Computed values

1. As3PSe2Te4 (space group #8): HSE06+D3(BJ) (remark: doubtful: it includes the strain energy of another functional's geometry) enthalpy of mixing ΔH_mix from the R-3m end members Te2As2Se and Te2P2Se 4.653 meV/atom